Simulation summary

Within Boltzmann equation in r2SCAN, CuBSeS [Cc, monoclinic] is found to have a fractional contribution of intermode tunnelling to κph at T = 300 K from the phonon Boltzmann equation in r2SCAN of 1.60 %, a κph anisotropy (most conductive over least conductive direction) at T = 300 K in r2SCAN of 1.28, a minimum over directions of the r2SCAN lattice thermal conductivity (LTC) at 300 K of 7.03 W m-1 K-1, a mode-averaged phonon linewidth normalized by frequency at 300 K with the r2SCAN meta-GGA of 1.7 % and an average κL at 300 K (BTE, r2SCAN) of 7.97 W m-1 K-1.
Rb2LaCl5 [Pnma] was studied in Boltzmann equation in r2SCAN, where its fractional contribution of intermode tunnelling to κph at T = 300 K from the phonon Boltzmann equation in r2SCAN equals 33.91 %, its κL anisotropy (max/min) at 300 K from the r²SCAN phonon BTE equals 1.53, its κ_lat along the lowest-conductivity axis (T = 300 K, BTE, r²SCAN) equals 0.46 W m-1 K-1, its mode-averaged phonon linewidth normalized by frequency at 300 K with the r2SCAN meta-GGA equals 6.0 % and its κl,avg at T = 300 K (r²SCAN) equals 0.552 W m-1 K-1.